Simulation summary

crystal; space group; case; method; result
XeF₄; I4/m, no. 87; +4.5% shear strain between [001] and [110]; DD-r2SCANH; calculated energy gap 7.92 eV
Li8Cu; I4/mmm; -; r²SCAN; density of electronic states g(E) within roughly 0.2 eV on either side of the Fermi level 0.438 states/eV per atom
Li₅PSe; P4/mmm, no. 123; -; LDA; calculated smallest direct gap 1.989 eV
Sn₄Ge₂Se₃Te₃; P2/m, no. 10; -1% biaxial strain in the (001) plane; r²SCAN; "strain energy 1.503 meV atom⁻¹; average in-plane normal stress (+ tensile, − compressive) -0.822 GPa"